Calculated properties

r²SCAN+rVV10 run on (100) 180° DW in the tetragonal phase of KNbO₃, at -1% biaxial strain across the polar axis (remark: not checked against measurements; the path didn't fully converge) finished: energy barrier for domain-wall motion by one step, per unit area = 93.1 mJ/m²
HSE06 on r²SCAN+rVV10 geometries run on (110) 180° DW in the tetragonal phase of BaTiO₃, at -1.5% biaxial strain across the polar axis (remark: not checked against measurements; may not be converged with the cell's length) finished: energy barrier for domain-wall motion by one step, per unit area = 71.5 mJ/m²
PBEsol run on (21-30) 180° domain wall in wurtzite GaP, an IDB* with a kink every 2½ cells, whose step moves those kinks, at +3% biaxial strain across the polar axis (remark: not checked against measurements) finished: energy barrier for domain-wall motion by one step, per unit area = 160.6 mJ/m², polarization change across the domain wall = 179.5 μC cm⁻²
PBEsol run on (010) 180° DW in polar Pca21-phase ZrO₂, with the tetragonal pattern kept and the polar layers in register, strained across the polar axis by -3% along a and 0% along b (remark: not checked against measurements; the wall didn't survive in r2SCAN+rVV10; the cell's two walls differ; the step's two ends differ) finished: domain-wall migration barrier for a one-step shift of the whole wall, with O staying in its cation tetrahedron = 29.4 mJ/m²
LDA on r²SCAN+rVV10 geometries run on (100) 180° DW in the tetragonal phase of PbTiO₃, at +1% biaxial strain across the polar axis (remark: not checked against measurements; may not be converged with the cell's length) finished: energy barrier for domain-wall motion by one step, per unit area = 82.7 mJ/m²
HSE06 on r²SCAN+rVV10 geometries run on (100) 180° DW in polar Pca21-phase HfO₂, with the tetragonal pattern kept and the polar layers shifted by half a cell, strained across the polar axis by 0% along a and -1.5% along b (remark: not checked against measurements; no true barrier, as the top lies below an end in this method) finished: domain-wall migration barrier for a one-step shift of the whole wall, with O staying in its cation tetrahedron = -3.7 mJ/m²
r2SCAN run on (10-10) 180° domain wall in wurtzite BN, the zigzag inversion boundary IDB*, at -4% biaxial strain across the polar axis (remark: not checked against measurements; the path didn't fully converge) finished: energy barrier for domain-wall motion by one step, per unit area = 1752.5 mJ/m²